1. non-crystalline InGaZnO4 formed by cooling at 270 kelvin per picosecond, O atom (bonded to 1 In and 3 Zn; 2.82 Å from the defect) at interstitial H (charge -1; as H on metal; nearest metals Zn at 1.7 Å, In at 1.9 Å, Ga at 2.9 Å, In at 3.1 Å and Ga at 3.5 Å): LAK on r2SCAN geometries (remark: such values missed their lab check; a learned potential made the glass; usually not the lowest form at this charge; includes a lasting rearrangement of the glass) ¹⁷O C_Q -1.31 MHz
2. amorphous InGaZnO_x (In/Ga/Zn molar ratio 2/1/1), O atom (bonded to 2 In and 2 Ga; 2.52 Å from the defect) at interstitial H (charge -1; as H on metal; nearest metals In at 1.9 Å, In at 2.0 Å, Ga at 3.2 Å, Ga at 3.3 Å and In at 3.3 Å): r²SCAN (remark: such values missed their lab check; a learned potential made the glass; usually not the lowest form at this charge) ¹⁷O C_Q 4.22 MHz, η (EFG) 0.71